r²SCAN run on Y3Cu3Ga8 (space group C2/m) finished: shortest Cu–Ga bond length = 2.42 Å, Ga–Ga nearest-neighbor distance = 2.63 Å, shortest Y–Ga bond length = 2.99 Å
r²SCAN run on Ca4AuIn (space group C2/c) finished: shortest Ca–Au bond length = 3.05 Å, shortest Ca–In bond length = 3.27 Å
r²SCAN run on Ag5VS4Br2 (space group Amm2) finished: shortest V–S bond length = 2.18 Å, shortest Ag–S bond length = 2.50 Å, shortest Ag–Br bond length = 2.72 Å
r²SCAN run on Rb2Pb2Ti2O7 (space group P-3m1) finished: shortest Ti–O bond length = 1.81 Å, shortest Pb–O bond length = 2.19 Å, shortest Rb–O bond length = 2.99 Å
r²SCAN+rVV10 run on Rb5KBr6 (space group C2/m) finished: shortest K–Br bond length = 3.33 Å, shortest Rb–Br bond length = 3.40 Å
r²SCAN run on Fe2Cu2Al3 (space group Cmmm) finished: Cu–Cu nearest-neighbor distance = 2.41 Å, Fe–Fe nearest-neighbor distance = 2.44 Å, shortest Cu–Al bond length = 2.55 Å, Al–Al nearest-neighbor distance = 2.61 Å
r²SCAN+U run on Mn3Cr3Te2O16 (space group P1) finished: shortest Mn–O bond length = 1.86 Å, shortest Te–O bond length = 1.90 Å, shortest Cr–O bond length = 1.93 Å
r²SCAN+rVV10 run on C12H20Cl2CuN4O12 (space group P-1) finished: shortest H–C bond length = 1.09 Å, shortest N–C bond length = 1.28 Å, shortest N–O bond length = 1.40 Å, shortest O–Cl bond length = 1.44 Å, shortest N–Cu bond length = 1.95 Å
r²SCAN run on ZnSe (space group R3m) finished: shortest Zn–Se bond length = 2.45 Å
r²SCAN run on RbUSbO6 (space group Imma) finished: shortest Sb–O bond length = 1.96 Å, shortest U–O bond length = 2.05 Å, shortest Rb–O bond length = 3.01 Å
r²SCAN run on Ac2(CN2)S2 (space group C2/m) finished: shortest C–N bond length = 1.23 Å, shortest Ac–N bond length = 2.77 Å, shortest Ac–S bond length = 2.98 Å
r²SCAN run on Y2Rh2Al3 (space group C2/m) finished: shortest Rh–Al bond length = 2.55 Å, shortest Y–Rh bond length = 2.86 Å
r²SCAN run on Ca3Zn(SeO3)4 (space group I41/a) finished: shortest Se–O bond length = 1.69 Å, shortest Zn–O bond length = 1.96 Å, shortest Ca–O bond length = 2.32 Å
r²SCAN run on BaRuZn3 (space group Imma) finished: shortest Ru–Zn bond length = 2.45 Å, shortest Ba–Zn bond length = 3.47 Å
r²SCAN run on Ce2Te7O17Cl2 (space group P2/c) finished: shortest Te–O bond length = 1.86 Å, shortest Ce–O bond length = 2.15 Å, shortest Te–Cl bond length = 3.24 Å
r²SCAN+rVV10 run on CsUPo2 (space group P63/mmc) finished: shortest U–Po bond length = 3.28 Å, shortest Cs–Po bond length = 3.85 Å
r²SCAN+rVV10 run on PtTe2I (space group C2/m) finished: shortest Pt–Te bond length = 2.69 Å, shortest Te–I bond length = 3.47 Å
r²SCAN run on CaYMg (space group I4mm) finished: shortest Y–Mg bond length = 3.28 Å, shortest Ca–Mg bond length = 3.42 Å
r²SCAN run on NiAuZn2 (space group P4/mmm) finished: shortest Ni–Zn bond length = 2.49 Å, shortest Au–Zn bond length = 2.73 Å
r²SCAN run on YbRuRhGe2 (space group I-4m2) finished: shortest Rh–Ge bond length = 2.42 Å, shortest Ru–Ge bond length = 2.42 Å, shortest Yb–Ge bond length = 3.23 Å
r²SCAN run on Ba2Pd6SnB (space group R-3m) finished: shortest Pd–B bond length = 2.13 Å, shortest Pd–Sn bond length = 2.72 Å, shortest Ba–Pd bond length = 3.21 Å
r²SCAN run on Sr3Cu4Sn4 (space group I-43m) finished: shortest Cu–Sn bond length = 2.59 Å, shortest Sr–Sn bond length = 3.33 Å
r²SCAN+rVV10 run on Rb2ZnCrS4 (space group Fddd) finished: shortest Cr–S bond length = 2.19 Å, shortest Zn–S bond length = 2.31 Å, shortest Rb–S bond length = 3.42 Å
r²SCAN run on AgGaAl (space group P3m1) finished: shortest Ag–Al bond length = 2.72 Å, shortest Ga–Al bond length = 2.75 Å
r²SCAN run on La4In2S (space group C2/m) finished: shortest La–S bond length = 2.91 Å, In–In nearest-neighbor distance = 2.97 Å
r²SCAN run on LaCoNi (space group Imma) finished: shortest Co–Ni bond length = 2.29 Å, shortest La–Ni bond length = 3.10 Å
r²SCAN run on Na4CeNp3S8 (space group R-3m) finished: shortest Np–S bond length = 2.83 Å, shortest Ce–S bond length = 2.85 Å, shortest Na–S bond length = 2.94 Å
r²SCAN run on Zr7Ir2Te2 (space group Imm2) finished: shortest Zr–Ir bond length = 2.67 Å, shortest Zr–Te bond length = 2.93 Å
r²SCAN run on Ba2RhPt3Sn4 (space group P-4m2) finished: shortest Pt–Sn bond length = 2.68 Å, shortest Rh–Sn bond length = 2.68 Å, shortest Ba–Rh bond length = 3.54 Å
r²SCAN+rVV10 run on C16H28Mg3N2O24 (space group P-1) finished: shortest H–O bond length = 0.97 Å, shortest H–C bond length = 1.08 Å, shortest C–O bond length = 1.25 Å, shortest N–C bond length = 1.33 Å, C–C nearest-neighbor distance = 1.39 Å, shortest Mg–O bond length = 2.03 Å
r²SCAN+rVV10 run on La4OsRhCl2 (space group P2/m) finished: shortest La–Os bond length = 2.80 Å, shortest La–Rh bond length = 2.86 Å, shortest La–Cl bond length = 3.21 Å
r²SCAN run on Zr4MnFe3 (space group P4/mmm) finished: shortest Zr–Fe bond length = 2.74 Å, shortest Zr–Mn bond length = 2.91 Å